DFT results

compound  space group  case  functional  calculated band gap [eV]
monoclinic Mg$_6$SSe$_5$(010)  C2/m  11.5 Å thick film  HSEsol  2.10
CdHg3Se3Te  R3m  -  HSE06  0.17
AlBiO$_3$  -  (100) thin film, about 8 Å thick, orientation given in the ordered crystal's axes, with lanthanum in place of the outermost bismuth  HSEsol  3.86
monoclinic Ga$_2$Cs$_2$As$_2$O(110)  C2/m  7.6 Å thick film  r2SCAN  1.64
NbTi$_2$Sb  -  (110) thin film, about 10 Å thick, orientation given in the ordered crystal's axes, with phosphorus in place of the outermost antimony  HSEsol  0.00
hexagonal Ag$_3$Pd(0001)  P6$_3$/mmc  11.6 Å thick film  HSE06  0.00
monoclinic ordered In$_{0.5}$Ga$_{0.5}$AlO$_3$(001)  C2/c  7.8 Å thick film  HSE06  2.88
monoclinic CsAsH$_2$(010)  Cm  14.8 Å thick film  HSE06  2.50
orthorhombic GaPdMg$_3$  Pmmn  -  r2SCAN  0.00
monoclinic SnBa$_5$S$_6$(010)  C2/m  13.3 Å thick film  HSE06  2.33
monoclinic Hg$_3$Pb$_2$SnCa$_3$O$_6$Cl$_6$  Cm  -  SCAN  2.50
monoclinic HgAg$_2$GeS$_3$Te(010)  Cm  8.0 Å thick film  HSE06  2.20
ZrNiAl-type SnPdLa  -  -  HSE06  0.00
tetragonal ZnRh$_5$Mo$_4$  P4/mmm  -  HSEsol  0.00
monoclinic Mo$_6$WNb$_3$  P2$_1$/m  -  HSE06  0.00
orthorhombic VTiGe(001)  Pnma  16.0 Å thick film  LDA  0.00